DFT results

Within r2SCAN+rVV10, the reaction TiCl4 → TiCl3* + Cl* (dissociative adsorption) on bare InP(110) facet (1.47 nm² slab cell) is found to have a Ti-P distance at the transition state (a bond that the reaction forms) of 2.36 Å, a Cl-In distance at the transition state (a bond that the reaction forms) of 2.43 Å, a Ti-Cl distance at the transition state (a bond that the reaction breaks) of 3.20 Å and a lower bound on the transition state's imaginary frequency of 71 cm-1.